First-principles data

r2SCAN meta-GGA run on AgInGeSe4 in I-4, #82 finished: powder SHG coefficient = 40.0 pm/V, maximum SHG coefficient d for parallel pump and harmonic polarizations = 54.7 pm/V, Miller's ratio = 0.177 pm/V